PBE gives a neutral Si interstitial in Si3C (space group P-4m2) (32-atom cell, Si-rich) a defect formation energy of 1.89 eV.